{"compound": "non-centrosymmetric orthorhombic Pca21 HfO2 co-substituted with N on 3.12% of the anion positions and F on 3.12% of the anion positions", "system": "zero stress, Hf32O60N2F2 supercell, homogeneous switching via Pbcm with O atoms crossing the cation planes", "method": "GGA-PBEsol", "remark": "the same calculation in r2SCAN+rVV10 missed its lab check; real films switch at far lower fields", "intrinsic coercive field from the path's steepest slope (forward) [MV/cm]": 20.2, "intrinsic coercive field from the path's steepest slope (backward) [MV/cm]": 20.2}
{"compound": "orthorhombic TiSi2", "space_group": "Cmcm", "system": "B at a vacancy trap on the Si sublattice, lowest in energy of the symmetry-distinct Si sites, B coordination: 2 Si + 6 Ti", "method": "r²SCAN", "shortest B-Si distance [Å]": 2.07, "shortest B-Ti distance [Å]": 2.58, "distance of B from the nearest ideal Si site (a vacated one) [Å]": 0.31}